Simulation summary

* Zr(NMe2)4 adsorbed on 4H-SiC(0001), with one OH on each top Si atom, not dissociated, surface concentration 1.02E14 cm-2: r2SCAN+rVV10 (remark: not checked against measurements; an idealized termination; at best metastable, as a reacted form is lower in r2SCAN+rVV10) adsorption energy E_ads (negative = exothermic) -1.08 eV
* amorphous form of InGaZnO4, In atom (with a share of the trapped electrons; neighbours O at 2.10, 2.10, 2.20, 2.29 and 2.42 Å; nearest metal Ga at 3.16 Å; 2.12 Å from the defect) at an O vacancy (charge 0; the missing O was bonded to 1 In, 1 Ga and 1 Zn; nearest metals Ga at 1.8 Å, In at 2.1 Å, Zn at 2.4 Å, Ga at 2.8 Å and Ga at 3.2 Å): LAK on r2SCAN geometries (remark: such values missed their lab check, which had only other elements; a learned potential made the glass; it may ionize in a larger cell; the sign means little, as η is near 1) ¹¹⁵In C_Q -245 MHz, quadrupole asymmetry parameter η 0.93
* exit-channel complex of the gas-phase MoO2Br2 + SiH(CH3)3 → MoH(O)2Br + SiBr(CH3)3 ligand exchange, S = 0: ωB97X-D3(BJ) separation of the silicon and bromine atoms between which the reaction forms a bond 2.29 Å, Mayer bond order for the silicon–bromine bond established in the course of the reaction 0.88
* beta-Si3N4, Rh-for-Si substitution: r2SCAN meta-GGA nearest-neighbour Rh–N distance, charge state -2 2.00 Å, Rh displacement from the ideal lattice site, charge state -2 0.23 Å, nearest-neighbour Rh–N distance, charge state -4 2.06 Å, Rh displacement from the ideal lattice site, charge state -4 0.71 Å, nearest-neighbour Rh–N distance, charge state -5 2.04 Å, Rh displacement from the ideal lattice site, charge state -5 0.76 Å